Calculated properties

gas-phase reaction Nb(NtBu)H(NEt2)2 → Nb(NtBu)(NEt2) + HNEt2 by ωB97M(2)//PBE0-D3(BJ) (remark: not checked against measurements; the saddle lies below the separated products; the products need a change of spin) => activation enthalpy at 298 K (one step) 214.3 kJ/mol
gas-phase reaction TiMe(NMe2)3 → Ti(NMe2)3 + Me by a collision-limit estimate on PBE0-D3(BJ) (remark: not checked against measurements) => log10 of an upper bound on the high-pressure rate constant in s⁻¹ (200 °C) -10.8, log10 of an upper bound on the high-pressure rate constant in s⁻¹ (300 °C) -5.8, log10 of an upper bound on the high-pressure rate constant in s⁻¹ (400 °C) -2.3
the reaction SiBr3N(CH3)2* → N(CH3)2* + SiBr3* on Si-terminated tetragonal MoSi2(112) by r2SCAN+rVV10//rev-vdW-DF2 (remark: not checked against measurements) => reaction energy (each species adsorbed separately) -1.00 eV
F substituting for one Ti atom 4.5 Å beneath the Si-terminated (021) surface of C49-TiSi2, axes a < c < b, F relaxes off the site by rev-vdW-DF2 (remark: this method missed its lab check on pure metals; the real surface would probably be partly covered by its own adatoms) => substitution energy (F taken from gaseous HF minus ½ H2, Ti returned to solid Ti) 4.00 eV
ferroelectric t-BaTiO3(001) (P4mm) between (001)-oriented platinum plates with no voltage across them, 25 cation planes thick, ending in TiO2, fcc Pt strained to fit the film, abrupt single-domain model, at the interface that the polarization points toward by r2SCAN+rVV10 (remark: not checked against measurements) => areal density of contacts from the film's O to the electrode's Pt 12.7 per nm², shortest length of contacts from the film's O to the electrode's Pt 2.14 Å, mean length of contacts from the film's O to the electrode's Pt 2.14 Å, areal density of contacts from the film's Ti to the electrode's Pt 25.4 per nm², shortest length of contacts from the film's Ti to the electrode's Pt 2.82 Å, mean length of contacts from the film's Ti to the electrode's Pt 2.82 Å
clean Cu(111), reaction HfCp(NMe2)3 → C11H22HfN3* + H* (by C-H scission; HfCp(NMe2)3 = (cyclopentadienyl)tris(dimethylamido)hafnium) at a full inhibitor layer of methanethiol (bound by MeSH → CH3S* + ½ H2; 6.1 per nm²), 1.48 nm² cell, gas at 10 Pa by transition-state theory on optB88-vdW//r2SCAN+rVV10 (remark: not checked against measurements; assumes that the H is carried off; other bonds change too; the inhibitors move aside, over an unknown barrier; with estimated vibrations) => log10 of the net rate per site in s⁻¹, ignoring competing reactions (150 °C) -17.4, log10 of the net rate per site in s⁻¹, ignoring competing reactions (250 °C) -14.6, log10 of the net rate per site in s⁻¹, ignoring competing reactions (350 °C) -12.6
layered hexagonal (held flat) AlN with Er on 33.3% of the cation sites, stress-free, one quasi-random Al32Er16N48 cell by r2SCAN+rVV10 => volume per cation site 24.09 Å³, c/a ratio 1.289
ZrB2 [P6/mmm], dissolved Al, rich limits set by the pure elements or spontaneous vacancies, ignoring other compounds by DFT-r2SCAN (remark: not checked against measurements; may not be converged with the cell's size; this route is in doubt) => equilibrium activation energy of diffusion as an interstitial, from its most stable site (Zr-rich) 10.62 eV, equilibrium activation energy of diffusion as an interstitial, from its most stable site (B-rich) 11.97 eV
gas-phase electron-impact dissociative ionization GeCl2I + e⁻ → I⁺ + GeCl2 + 2e⁻ by PBE0-D3(BJ)//ωB97X-D3(BJ) (remark: not checked against measurements) => thermochemical threshold energy at 0 K 11.30 eV
isolated neutral H–Sb atom pair, lowest electronic state found, spin-unrestricted by scalar-relativistic r2SCAN => net number of unpaired spins (0.25 Å apart) 2, net number of unpaired spins (0.3 Å apart) 2, net number of unpaired spins (0.35 Å apart) 2, net number of unpaired spins (0.4 Å apart) 2, net number of unpaired spins (0.45 Å apart) 2, net number of unpaired spins (0.5 Å apart) 2
aqueous-phase reaction of HF with SiH2(OH)–OSiH3 (hydrogen silsesquioxane cluster model) that breaks the Si–O bond, 3 further explicit waters, etchant at 1 mol/L, associative path by ωB97M-V/SMD//B3LYP-D4 (remark: this method missed its lab check; in ωB97M-V/SMD it lies below a neighboring minimum, so is no barrier from that side) => Gibbs energy of the second transition state relative to the separated reactants (H transfer, 25 °C) 33.7 kJ/mol, Gibbs energy of the third transition state relative to the separated reactants (Si-O breaks, 25 °C) 29.5 kJ/mol
the reaction Al(CH3)3* → Al(CH3)2* + CH3* on Al-terminated RuAl(100) precovered with 6.5 CH3 per nm², 1.07 nm² cell by harmonic transition-state theory on rev-vdW-DF2 (remark: this method missed its lab check on clean surfaces' barriers; the layer rearranges into a higher form than its reference, and a lower one may exist; only an estimate, as no saddle converged; may be too fast, as any rise to the separated fragments isn't counted) => log10 of the forward rate constant in s⁻¹ (200 °C) -3.4, log10 of the forward rate constant in s⁻¹ (300 °C) -1.0, log10 of the forward rate constant in s⁻¹ (400 °C) 0.6, log10 of the reaction probability per collision from the gas (300 °C, if the layer doesn't block it) -14.7